Calculations on the gas-phase dissociative electron attachment e⁻ + LaCl2(NEt2) → LaCl(NEt2)⁻ (rearranged) + Cl with ωB97M-V//ωB97X-D3(BJ) (remark: not checked against measurements) yield a thermochemical threshold energy at 0 K of 4.57 eV.

With B2GP-PLYP-D3(BJ)//ωB97X-D3(BJ), we obtain for the reaction LaCl2(NiPr2)(g) + e⁻ → LaCl2(g) + NiPr2⁻(g) (remark: not checked against measurements) a thermochemical threshold energy at 0 K of 3.14 eV.

With r2SCAN-D4//ωB97X-D3(BJ), we obtain for the gas-phase dissociative ionization e⁻ + Ti(GeH3)(NMe2)3 → Ti(GeH3)(NMe2)2⁺ + NMe2 + 2 e⁻ (remark: not checked against measurements; a ground state's spin is unsure) a thermochemical threshold energy at 0 K of 9.76 eV.

With PBE0-D3(BJ)//ωB97X-D3(BJ), we obtain for the gas-phase dissociative electron attachment e⁻ + ScH(tBu)2 → ScH(tBu)⁻ + tBu (remark: not checked against measurements) a thermochemical threshold energy at 0 K of 1.84 eV.

With r2SCAN-D4//ωB97X-D3(BJ), we obtain for the gas-phase ion-pair formation e⁻ + HfH(NMe2)2 → HfH(NMe2)⁻ + NMe2⁺ (rearranged) + e⁻ (remark: not checked against measurements) a thermochemical threshold energy at 0 K of 9.76 eV.

Calculations on the gas-phase ion-pair formation e⁻ + SePhCl → SeCl⁻ + Ph⁺ + e⁻ with PBE0-D3(BJ)//ωB97X-D3(BJ) (remark: not checked against measurements) yield a thermochemical threshold energy at 0 K of 8.97 eV.

Calculations on the gas-phase dissociative ionization e⁻ + NbF4(OiPr) → NbF4⁺ + OiPr + 2 e⁻ with B2GP-PLYP-D3(BJ)//ωB97X-D3(BJ) (remark: not checked against measurements) yield a thermochemical threshold energy at 0 K of 12.37 eV.

With CCSD(T)//ωB97X-D3(BJ), we obtain for the Ge(GeH3)Cl2 + Cl⁺ + 2e⁻ channel in the electron ionization of gas-phase Ge(GeH3)Cl3 (remark: not checked against measurements) a thermochemical threshold energy at 0 K of 16.79 eV.

Calculations on the gas-phase dissociative ionization e⁻ + Ti(vinyl)4 → Ti(vinyl)3⁺ + C2H3 + 2 e⁻ with CCSD(T)//ωB97X-D3(BJ) (remark: not checked against measurements) yield a thermochemical threshold energy at 0 K of 8.85 eV.

Calculations on the gas-phase dissociative electron attachment e⁻ + S(OEt)2 → S(OEt)⁻ + OEt with ωB97M-V//ωB97X-D3(BJ) (remark: not checked against measurements; a structure keeps a stray imaginary mode) yield a thermochemical threshold energy at 0 K of 1.02 eV.

Calculations on the gas-phase dissociative ionization e⁻ + SiF(NMe2) → SiF + NMe2⁺ (rearranged) + 2 e⁻ with ωB97M-V//ωB97X-D3(BJ) (remark: not checked against measurements) yield a thermochemical threshold energy at 0 K of 9.97 eV.

With CCSD(T)//ωB97X-D3(BJ), we obtain for the gas-phase ion-pair formation e⁻ + MoOCl(OiPr) → MoCl(OiPr)⁺ + O⁻ + e⁻ (remark: not checked against measurements; some of this molecule's thresholds have a large triples correction) a thermochemical threshold energy at 0 K of 12.62 eV.